formula	space group	case	functional	remark	result
thallium(I) iodate	R3m	neutral iodine vacancy defect, 45-atom cell, μi = μi(pure element)	hybrid DFT (HSE06)	doubtful: it includes the strain energy of another functional's geometry	ΔEf 4.83 eV
Ba2NiTe4O10Cl2	P-1	nitrogen substituting for oxygen (site 5 of 5), 1 in every 20 substituted	DD-RSH-CAM	doubtful	computed max. energy gap near EF 2.980 eV
Sc3As2Te	P63/mmc	neutral tellurium-on-scandium antisite defect (next to 3 As and 3 Te), 48-atom cell, μi = μi(pure element)	DFT-LDA	doubtful: it includes the strain energy of another functional's geometry	ΔEf 4.56 eV
Sc8Ta	I4/mmm	neutral interstitial hydrogen, 27-atom simulation cell, Ta-rich chemical potentials	rev-vdW-DF2	doubtful: it includes the strain energy of another functional's geometry	ΔEf -0.83 eV
CuMoO4-III	P-1	F substituting for O (next to 1 Cu and 1 Mo), 1 in 16	DFT-LDA	not the ground state; doubtful: it includes the strain energy of another functional's geometry	substitutional energy -1.46 eV
Ca2Ni12P7	P-6	sulfur substituting for phosphorus (9-fold site), 1 in every 14 substituted	DFT (PBEsol)	doubtful: the average over energy may be far from the value at the Fermi level itself, and can even change the other way	density of electronic states g(E) within roughly 0.4 eV on either side of the Fermi level 0.550 states/eV per atom
Pt2Sn	I4/mmm	-	DFT (PBEsol)	-	density of electronic states g(E) within roughly 0.4 eV on either side of the Fermi level 0.362 states/eV per atom
scheelite-type BaWO4	I41/a	Fe substituting for W, 1 in 4	r2SCAN+rVV10	doubtful: it includes the strain energy of another functional's geometry	substitutional energy 6.21 eV
Sn2S3Te	P1	Se substituting for Te (site 1 of 2), 1 in 4	rVV10	-	substitutional energy -0.45 eV
tin disulfide	R-3m	silver substituting for tin (site 1 of 2), 1 in every 12 substituted	DFT (r2SCAN)	doubtful: it includes the strain energy of another functional's geometry	substitutional energy 2.88 eV
Hf2PdCu	P4/mmm	-	DFT (PBEsol)	-	wavenumber of the lowest-lying optical phonon at the Brillouin zone centre (negative if imaginary) 83.88 cm-1
ZrMnIn3	P2/m	-	AM05	not the ground state; doubtful: it includes the strain energy of another functional's geometry	formation energy from the elements 0.00 eV per atom